First-principles data

Q: What does DFT (PBEsol) give for a neutral Si-on-P antisite in Hf2Si2PI [P4mm] (24-atom cell)?
A: The average DOS within approximately ±0.4 eV of the Fermi level is 0.299 states/eV per atom.

Q: What does r2SCAN meta-GGA give for the point defect Sn_Al (next to 6 Al and 6 Mo) in titanium molybdenum aluminum carbide Ti3Mo3Al2C4 [#156] (12.5% Sn substitution)?
A: The average DOS within approximately ±0.4 eV of the Fermi level is 0.415 states/eV per atom.

Q: What does DFT (PBE) give for tetragonal WSi2 [I4/mmm] (under -3.6% of biaxial strain in the (001) plane)?
A: The average DOS within approximately ±0.4 eV of the Fermi level is 0.156 states/eV per atom.

Q: What does WC give for the point defect S_C (next to 5 Ta and 1 Ti) in tantalum titanium carbide Ta3TiC4 [#12] (6.25% S substitution)?
A: The average DOS within approximately ±0.4 eV of the Fermi level is 0.312 states/eV per atom.

Task: estimate the DFT (PBE) result for Co3Ru intermetallic [#221].
Answer: average DOS within approximately ±0.4 eV of the Fermi level 1.620 states/eV per atom, spin polarization ratio near the Fermi energy -3.97 %, modulus of rigidity (Hill average) 119.4 GPa, Young's modulus (Voigt–Reuss–Hill average) 301.1 GPa, frequency of the highest optical mode at Γ in the computed cell 223.5 cm⁻¹ and maximum spin magnetic moment on a single atom 1.033 μ_B

Task: estimate the DFT (PBE) result for the point defect Sn_i^0 in niobium tin sulfide NbSnS4 [#10] (24 atoms per supercell).
Answer: average DOS within approximately ±0.4 eV of the Fermi level 0.334 states/eV per atom

Task: estimate the PW91 result for pentatitanium trisilicide (Ti5Si3) [#193].
Answer: average DOS within approximately ±0.4 eV of the Fermi level 0.718 states/eV per atom

Q: What does r2SCAN meta-GGA give for CuFeOSe [P3m1] (remark: not the ground state)?
A: The average DOS within approximately ±0.4 eV of the Fermi level is 0.565 states/eV per atom, the spin polarization ratio near the Fermi energy is -52.03 % and the maximum spin magnetic moment on a single atom is 3.448 μ_B.

Task: estimate the WC result for LaSnPb2 intermetallic [#123] (remark: doubtful: the average over energy may be far from the value at the Fermi level itself, and can even change the other way).
Answer: average DOS within approximately ±0.4 eV of the Fermi level 0.621 states/eV per atom

Q: What does DFT (PBE) give for Pd4Pt2Si3 [Amm2]?
A: The average DOS within approximately ±0.4 eV of the Fermi level is 0.205 states/eV per atom.

Task: estimate the DFT (PBE) result for the cesium osmium oxide CsOs2O6 [#141] (remark: doubtful: the average over energy may be far from the value at the Fermi level itself, and can even change the other way).
Answer: average DOS within approximately ±0.4 eV of the Fermi level 0.598 states/eV per atom

Task: estimate the DFT (PBEsol) result for AgSn2 intermetallic [#225].
Answer: average DOS within approximately ±0.4 eV of the Fermi level 0.479 states/eV per atom

Task: estimate the vdW-DF result for the molybdenum vanadium sulfide MoVS4 [#187].
Answer: average DOS within approximately ±0.4 eV of the Fermi level 0.254 states/eV per atom, spin polarization ratio near the Fermi energy -24.63 % and maximum spin magnetic moment on a single atom 0.880 μ_B

Task: estimate the DFT (PBEsol) result for Hf substituting for Mo (site 2 of 3) in Ti3Mo3C4Si2 [P3m1] (16.7% Hf).
Answer: average DOS within approximately ±0.4 eV of the Fermi level 0.446 states/eV per atom

Q: What does DFT (PBEsol) give for the point defect V_Cu^0 in sodium copper titanium sulfide Na2CuTiS4 [#187] (32 atoms per supercell)?
A: The average DOS within approximately ±0.4 eV of the Fermi level is 0.609 states/eV per atom.

Task: estimate the DFT (PBEsol) result for the point defect W_Nb (site 2 of 2) in tantalum niobium vanadium nitride Ta2NbVN4 [#156] (16.7% W substitution).
Answer: average DOS within approximately ±0.4 eV of the Fermi level 0.260 states/eV per atom

Q: What does AM05 give for Co substituting for Fe in Fe [I4/mmm] (1 in 32)?
A: The average DOS within approximately ±0.4 eV of the Fermi level is 1.409 states/eV per atom, the spin polarization ratio near the Fermi energy is 2.18 %, the cell spin magnetic moment is 1.675 μ_B and the maximum spin magnetic moment on a single atom is 1.687 μ_B.

Q: What does DFT (PBEsol) give for the point defect Sb_Ge in WMoGeSi3 [#99] (substituted fraction x = 1/4)?
A: The average DOS within approximately ±0.4 eV of the Fermi level is 0.179 states/eV per atom.

Task: estimate the WC result for ordered PtGe0.5Si0.5 [#6].
Answer: average DOS within approximately ±0.4 eV of the Fermi level 0.273 states/eV per atom

Task: estimate the vdW-DF2 result for PtNiCuAl3 intermetallic [#160].
Answer: average DOS within approximately ±0.4 eV of the Fermi level 0.490 states/eV per atom

Q: What does SCAN give for Ta5NbC6 [P2/m]?
A: The average DOS within approximately ±0.4 eV of the Fermi level is 0.295 states/eV per atom.

Task: estimate the r2SCAN meta-GGA result for In substituting for Si in MoSiC2 [R3m] (1 in 7).
Answer: average DOS within approximately ±0.4 eV of the Fermi level 0.400 states/eV per atom

Q: What does LAK give for face-centered cubic palladium (remark: doubtful)?
A: The average DOS within approximately ±0.4 eV of the Fermi level is 1.513 states/eV per atom.

Q: What does r2SCAN meta-GGA give for the point defect Zn_Al in ScAl intermetallic [#166] (+4.5% biaxial strain in the (111) plane, 1/16 doping)?
A: The average DOS within approximately ±0.4 eV of the Fermi level is 0.521 states/eV per atom.